Calculated properties

Formula & Space group & System & Functional & ΔE$_f$ [eV per atom] \\
\hline
NiAuIn4 & P4/mmm & - & TM & -0.16 \\
Ga$_3$AgAsPSe$_2$ & No. 3 & P2 order & HSE06 & -0.52 \\